A native oxygen interstitial in triclinic bismuth tantalum oxide (Bi7Ta3O18) (space group P1, no. 1) was studied in r²SCAN with HSE06 band edges (remark: further charges may be stable), where its unpaired electron count at charge 0 equals 0.00, its unpaired electron count at charge -1 equals 1 and its unpaired electron count at charge -2 equals 0.00.